Simulation summary

| Crystal | Symmetry | Functional | Result |
|---|---|---|---|
| MnP-type molybdenum monoarsenide | #62 | DFT (r2SCAN) | rms displacement along one axis at 0 K (Mo) 0.033 Å; rms displacement along one axis at 0 K (As) 0.036 Å |
| BaCuV2O7 | Pnma | DFT (r2SCAN) | rms displacement along one axis at 0 K (Ba) 0.038 Å; rms displacement along one axis at 0 K (Cu) 0.041 Å; rms displacement along one axis at 0 K (V) 0.039 Å; rms displacement along one axis at 0 K (O) 0.064 Å |
| CoVO3 | #2 | r²SCAN+U | rms displacement along one axis at 0 K (Co) 0.040 Å; rms displacement along one axis at 0 K (V) 0.038 Å; rms displacement along one axis at 0 K (O) 0.053 Å |
| K2MoS4 | Pnma | r²SCAN+rVV10 | rms displacement along one axis at 0 K (K) 0.071 Å; rms displacement along one axis at 0 K (Mo) 0.042 Å; rms displacement along one axis at 0 K (S) 0.068 Å |
| ordered Ba1.5Sr0.5MgSi2O7 | #8 | DFT (r2SCAN) | rms displacement along one axis at 0 K (Ba) 0.037 Å; rms displacement along one axis at 0 K (Sr) 0.041 Å; rms displacement along one axis at 0 K (Mg) 0.050 Å; rms displacement along one axis at 0 K (Si) 0.042 Å; rms displacement along one axis at 0 K (O) 0.059 Å |
| Ca2AlTaO6 | #14 | DFT (r2SCAN) | rms displacement along one axis at 0 K (Ca) 0.048 Å; rms displacement along one axis at 0 K (Al) 0.042 Å; rms displacement along one axis at 0 K (Ta) 0.026 Å; rms displacement along one axis at 0 K (O) 0.054 Å |
| Ho(SeO3)F | P21/c | DFT (r2SCAN) | rms displacement along one axis at 0 K (Ho) 0.031 Å; rms displacement along one axis at 0 K (Se) 0.037 Å; rms displacement along one axis at 0 K (O) 0.060 Å; rms displacement along one axis at 0 K (F) 0.062 Å |
| bodieite (Bi2(SO4)(TeO3)2) | - | DFT (r2SCAN) | rms displacement along one axis at 0 K (Bi) 0.035 Å; rms displacement along one axis at 0 K (Te) 0.036 Å; rms displacement along one axis at 0 K (S) 0.046 Å; rms displacement along one axis at 0 K (O) 0.068 Å |